Computed values

The reaction GeH3SiH3(g) + H* → SiH3* + GeH4(g) (exchange with a surface group; the molecule's Si atom gives one of its own H atoms to the leaving group, and takes the surface's) at a surface Si atom on H-covered Si(111) (1.15 nm² cell) was studied in rev-vdW-DF2//r2SCAN+rVV10 (remark: not checked against measurements), where its reaction barrier with respect to the adsorbed initial state equals 1.74 eV, its ΔE‡ relative to separated reactants equals 1.50 eV, its reverse barrier height measured from the adsorbed product state equals 1.89 eV and its overall ΔE‡ including the desorption step (greatest rise from any state to any that follows it) equals 1.74 eV.

Within r2SCAN + Kubo-Greenwood on PBEsol geometries, randomly placed Sn atoms on Mo sites in Mo [Im-3m] (3.0 per 100 lattice sites, atoms at rest, averaged over directions) is found to have a residual electrical resistivity of 22.9 μΩ-cm and a residual resistivity per unit defect concentration of 7.6 μΩ cm per % of sites.

the aqueous cleavage of the Si-C bond of Si(OH)3-CH3 (a cluster model of a low-k organosilicate) by HF2⁻ (2 further explicit waters, etchant at 1 mol/L, associative path) was studied in DLPNO-CCSD(T)/CBS//B3LYP-D4 plus ωB97M-V/SMD solvation (remark: this method missed its lab check), where its overall free-energy barrier ΔG‡ (25 °C, largest climb from the reactants or any earlier minimum) equals 154.6 kJ/mol and its log10(k_Eyring/s⁻¹) per bond at 25 °C with 1 mol/L etchant equals -14.3.

Interstitial Co in α-Al2O3 [R-3c] (charge +1, spin 1, about S6 symmetry, nucleus: O with 4 Al at 1.85 to 1.98 Å, 4.64 Å from the atom with the most spin, mean of 6 alike) was studied in HSE06 hybrid DFT, where its oxygen-17 hyperfine interaction tensor eigenvalue closest to zero equals -0.48 MHz, its intermediate-magnitude principal value of the ¹⁷O hyperfine tensor equals -0.49 MHz, its principal component of A(¹⁷O) with the largest absolute value equals -1.01 MHz and its core-polarization contribution to the ¹⁷O isotropic hyperfine coupling constant equals 0.05 MHz.

Within HSE06 hybrid DFT, a missing Si atom near the interface of pseudomorphic Si on Si0.75Ge0.25(001) (7.4 Å on the Si side of interface 1, site bonded to 4 Si atoms) (remark: one site in one model; one charge is only metastable; this method missed its lab check) is found to have a vertical transition level relative to the valence band maximum of Si0.75Ge0.25, q = +2 → +1 of -0.04 eV, an E(q = +1, geometry of q = +2) − E(q = +1, relaxed geometry) of 0.09 eV, a vertical transition level relative to the valence band maximum of Si0.75Ge0.25, q = +1 → +2 of -0.21 eV, an E(q = +2, geometry of q = +1) − E(q = +2, relaxed geometry) of 0.08 eV and a ΔQ between the relaxed geometries of charge states +2 and +1 of 1.7 amu^½ Å.

the gas-phase protolysis WH(O)Cl3 + H2 → WH2(O)Cl2 + HCl was studied in ωB97X-D3(BJ), where its W–Cl interatomic distance for the bond that reacts in the first reactant equals 2.27 angstrom, its Mayer bond order of the reacting W-Cl bond in the first reactant equals 1.13, its net charge on the W atom in reactant 1 by Hirshfeld partitioning equals 0.64 e, its reacting H–H bond distance in reactant 2 equals 0.76 angstrom and its H-H Mayer bond order (reacting bond, second reactant) equals 1.00.

anatase-type TiO2 with Ti-site co-doping by 1 Mg and 1 W per 16 formula units (zero-stress geometry, most favorable configuration found, SG Pmm2, directions from the ideal anatase cell, a ≤ b) was studied in PBEsol on r2SCAN+rVV10 geometries (remark: this method missed its lab check), where its ion-clamped dielectric constant in the a direction equals 6.56, its optical dielectric constant along the b axis equals 6.48 and its optical permittivity ε_∞ along c equals 5.93.

The ligand transfer F* + Al(CH3)3 → CH3* + AlF(CH3)2, which hands CH3 to a top Al atom (originally bonded to 5 F) on non-crystalline AlF3 (in-plane supercell area: 1.39 nm2) was studied in rev-vdW-DF2//r2SCAN+rVV10 (remark: not checked against measurements; one site of one small amorphous model), where its most strongly bound state energy found, relative to the isolated reactants equals -2.30 eV and its energy of the separated products relative to the most strongly bound state found equals 2.01 eV.

Fluorine in an interstitial position (F_i) in sphalerite (ZnS) was studied in HSE06 hybrid DFT, where its r_min(F–S), charge state q = +1 equals 1.69 angstrom.

Within rev-vdW-DF2, the reaction Rh(EtCp)(cod)* → Rh(EtCp)* + cod* on Rh(111) precovered with 1.3 (EtCp) per nm² (1.57 nm² cell, cod: 1,5-cyclooctadiene) (remark: DFT didn't follow the whole path) is found to have a r(Rh···C) of the scissile bond in the transition structure of 2.08 angstrom, an absolute value of the transition-state imaginary frequency, frozen slab of 160 cm-1, a q_ads(TS), net Bader charge of 0.09 e and a ZPE correction to the forward barrier of -0.14 eV.

Within DFT (PBEsol), La on Al's site in AlSb [F-43m] (neutral, La relaxed off the site, like an interstitial beside a vacancy) is found to have an on-site force constant of La along the softest direction of 2.4 eV/Å², a middle eigenvalue of the on-site force-constant matrix of La of 9.0 eV/Å² and a largest eigenvalue of the on-site force-constant matrix of La of 9.0 eV/Å².

Within r2SCAN meta-GGA, zirconium replacing silicon (ZrSi) in Ni2Si [Pnma, No. 62] (remark: not checked against measurements) is found to have a defect formation energy of dissolved Zr, chemical potentials fixed by bulk Zr and bulk Si of 1.30 eV.

Within HSE06 on r2SCAN geometries, a Ga atom (bonded to 5 O at 1.84 to 2.25 Å) in amorphous In-Ga oxide (In:Ga = 1:2) (defect-free, quenched sample 7) (remark: such values missed their lab check; a learned potential made the glass) is found to have a ⁷¹Ga C_Q of 18.5 MHz.

Within HSE06 hybrid DFT, a threefold-coordinated Ge atom with three O neighbors and a dangling bond in the vicinity of the nitrided-GeO2/Ge(001) interface (5.1 Å into the amorphous GeO2 from interface 1, total charge 0, reaction: Ge• + H2O → Ge-OH + H) (remark: one path at one site in one model; the released atom ends up bonded, not free; an end point may not be fully relaxed; more than one step, with one saddle converged; not checked against measurements) is found to have a forward barrier height of 1.69 eV.

Within RPBE at r2SCAN's lattice, the arsenic–phosphorus complex (AsN–PN) in hexagonal GaN (charge +1, C1 symmetry, local vibrational mode: the 3rd highest of 3, mainly a stretch of Ga-P, in a phonon gap) (remark: its lab check passed, but had no case like this) is found to have a harmonic vibrational wavenumber of 395 cm-1.

Within r2SCAN+rVV10, (benzene)(1,3-cyclohexadiene)ruthenium adsorbed on bare θ-TaN(0001), ending in Ta (1.12 intact molecules per nm²) (remark: the program warned about an electronic state; partly dissociated, with a bond stretched by over 18%; the surface is metastable, as it has a lower form) is found to have a net Bader charge of the adsorbate of -3.20 e and a work function shift upon adsorption of -1.87 eV.

B on Mg's site next to Sc on Mg's site in MgO [Fm-3m] (charge 0, C1 symmetry, local vibrational mode: the 2nd highest of 2, an asymmetric O-B-O stretch) was studied in RPBE at r2SCAN's lattice (remark: its lab check passed, but had no case like this), where its harmonic vibrational wavenumber equals 746 cm-1.

Within RPBE, an ordered alloy with Sc on 1 of 16 Ru sites in Ru [P63/mmc] (neutral Ru15Sc cell of symmetry P-6m2, in tension along [0001], other stresses relaxed) is found to have a true tensile stress at 1% strain of 4.17 GPa, a true tensile stress at 2.5% strain of 9.89 GPa, a true tensile stress at 5% strain of 17.9 GPa, a true tensile stress at 7.5% strain of 23.9 GPa, a true tensile stress at 10% strain of 26.9 GPa and a true tensile stress at 12.5% strain of 27.9 GPa.

Within DFT (PBEsol), single-layer NbOI2-type TaOClI in which Cl and I occupy alternate bridge sites and each short metal pair straddles a bridging Cl (relaxed from a polar start) (remark: not checked against measurements; it has no polar well) is found to have a VBM energy with the top-side vacuum level set to zero of -5.466 eV and a CBM vs. vacuum (top surface) of -4.655 eV.

Within HISS, a regular Si-Si bond plus O near the SiO2-on-Si(001) interface (at a depth of 0.2 Å in amorphous SiO2 from interface 2) (remark: one site in one model; not checked against measurements) is found to have a defect passivation energy with chemical potentials set by O2 molecules (Fermi energy at Si midgap, negative if exothermic) of -4.37 eV and a defect passivation reaction energy from H2O evolving H2, exothermic negative, E_F at midgap of Si of -1.61 eV.

Within r2SCAN on PBEsol geometries, Ta72Si18N10 (amorphous) (generated by melt quenching) (remark: a learned potential made the glass) is found to have a total DOS per atom at the Fermi energy of 0.52 states/(eV atom).

A C atom (in C3H9Si; bonded to 3 H and Si, and to Ta of the surface; one of 2 alike) of reacted SiHMe3 (split into C3H9Si (on Ta) and H (on Ta)) on bare Ta(110) surface (coverage 0.81 × 10¹⁴ cm⁻²) was studied in r2SCAN ΔSCF on r2SCAN+rVV10 geometries (remark: not checked against measurements; other products may be lower), where its core-level C 1s binding-energy shift (relative to C bonded to 3 H and Si in gaseous SiHMe3, after adding the adsorbate-free surface's work function) equals -1.14 eV, its initial-state part of the C 1s shift (relative to C bonded to 3 H and Si in gaseous SiHMe3, after adding the adsorbate-free surface's work function) equals 1.84 eV and its final-state (screening) part of the C 1s shift (relative to C bonded to 3 H and Si in gaseous SiHMe3, after adding the adsorbate-free surface's work function) equals -2.98 eV.

Within HSE06 hybrid DFT, the magnesium–titanium complex (MgHf–TiHf) in ordered Hf0.5Zr0.5O2 [Pc, No. 7] (ordered alloy, lowest-energy configuration for each charge state) (remark: not checked against measurements) is found to have a relaxation volume ΔV_rel of the 0 charge state of -1.8 Å³, a strain derivative of the formation energy in charge state 0 under tensile biaxial strain in the (001) plane of 29 meV/% and a strain coefficient of the formation energy for uniaxial stress along [100], tension positive, charge state q = 0 of 8 meV/%.

a shorted MIM capacitor with a wurtzite Al0.75Sc0.25N(0001) dielectric and V(110) electrodes (8 cation planes thick, ordered alloy with zigzag chains of the minority cation, bcc V strained to the film, single domain) was studied in r2SCAN+rVV10 (remark: not checked against measurements; the electrode is strained by up to 5.3%; an interface reacted), where its polarisation along the film normal at mid-thickness as a proportion of its bulk value equals 102 %.

The ligand transfer F* + HfCl4 → Cl* + HfFCl3, which hands Cl to a top Zn atom (originally bonded to 4 F and 1 O) on fluorinated wurtzite ZnO(10-10), with 11.9 F per nm² (1.34 nm² cell) was studied in ωB97M-V//r2SCAN+rVV10 (remark: not checked against measurements; the surface is metastable, as it has a lower form), where its adsorption energy of the reactant in the initial state, negative when bound equals -2.11 eV, its reaction energy ΔE = E(separated products) − E(separated reactants) equals -0.73 eV, its energy of the adsorbed product state with respect to the separated reactants equals -2.33 eV and its desorption energy of the gaseous reaction product equals 1.61 eV.

A free-standing 1.19 nm thick (111) film of Ag [Fm-3m] (5 atomic layers, with 6.9 O atoms/nm² adsorbed in an ordered layer on the top face) was studied in r2SCAN meta-GGA (remark: magnetic here, unlike the bulk, perhaps spuriously), where its maximum magnetic moment per atomic site equals 0.40 μ_B, its min. on-site moment μ_min (negative if antiparallel to μ_max) equals 0.00 μ_B and its net magnetic moment per 11-atom cell (sum of atomic moments) equals 0.53 μ_B.

Within HSE06 hybrid DFT, an O vacancy with added 2 H near the interface of monoclinic HfO2(001) on amorphous SiO2 (2.5 Å into the monoclinic HfO2 from interface 1) (remark: one site in one model) is found to have a net spin moment of the cell at charge -2 of 0.00 μ_B.

Within ωB97M-V//ωB97X-D3(BJ), the gas-phase dissociative ionization e⁻ + WO2(OtBu)2 → WO2(OtBu)⁺ + OtBu + 2 e⁻ (remark: not checked against measurements) is found to have a 0 K thermochemical threshold energy of 13.35 eV.

titanium at the coincidence-lattice interface of iridium (111) with the nitrogen-terminated (0001) face of WC-type TaN (Γ = 1/1.02 atoms/nm², 16:13 interface supercell, twisted by 13.9°, TaN lattice strained 2.7% and 2.7%) was studied in r2SCAN meta-GGA (remark: not checked against measurements; an idealized interface, with no sites tried inside the TaN), where its lowest segregation energy, referenced to a substitutional site in bulk Ir (negative values favour segregation) equals -1.13 eV.

Within r2SCAN meta-GGA, a Ga atom (bonded to 4 O; 3.16 Å from the defect) at an O vacancy (charge +2; the missing O was bonded to 1 In, 1 Ga and 1 Zn; nearest metals Zn at 2.2 Å, In at 2.4 Å, Ga at 2.7 Å, Ga at 3.2 Å and Ga at 3.8 Å) in amorphous 1:4:1 indium-gallium-zinc oxide (remark: such values missed their lab check; a learned potential made the glass) is found to have a ⁷¹Ga C_Q of 16.0 MHz and an EFG asymmetry parameter η of 0.15.

Within PBEsol ΔSCF on r2SCAN+rVV10 geometries, an O atom (in C11H20O2; bonded to C, and to Si of the surface; accepting an H bond from O) of reacted 2,2,6,6-tetramethyl-3,5-heptanedione (enol) (inserted into a surface Si-N bond) on a-Si3N4 with 4.3 NH2/nm² and 4.3 NH/nm² (coverage 0.43 × 10¹⁴ cm⁻²) (remark: its lab check passed, but had no case like this; one small patch, and a learned potential made the glass; the surface is metastable, as it has a lower form; other products may be lower) is found to have an O 1s binding energy (referenced to the vacuum level of the adsorbate-free surface, calibrated to one measured line) of 535.76 eV.

The fluorine–vacancy complex (FO–VO) in ferroelectric orthorhombic HfO2 (charge 0, spin 1/2, on the O site with 3 Hf at a mean 2.10 Å and the O site with 4 Hf at a mean 2.18 Å, about C1 symmetry, nucleus: Hf with 7 O at 2.03 to 2.26 Å, 5.9 Å from the atom with the most spin) was studied in r2SCAN on HSE06 geometries (remark: hardly checked against measurements for such a metal; the electron may be partly the host's own; the orbital term is left out, and may be large; the isotropic part lacks core polarization), where its Hf-177 isotropic HFCC equals 9.42 MHz and its ¹⁷⁷Hf dipolar HFC A_dip (A∥ = A_iso + 2A_dip) equals 0.39 MHz.